DFT results

Compound	Case	Functional	Remark	min. principal dielectric constant (static)	Intermediate principal static relative permittivity	Largest principal zero-frequency dielectric constant
anatase cell of 8 TiO2 units in which zinc replaces 1 of the titanium atoms and 1 oxygen atom is missing	most stable configuration found, fully relaxed cell, monoclinic Cm, parent anatase axes with a ≤ b, monodomain, constant strain, T = 0 K	r2SCAN+rVV10 with PBEsol's Born charges and ε∞	this method missed its lab check; the cell is polar, so this may be a frozen ferroelectric's response	22.2	37.3	53.4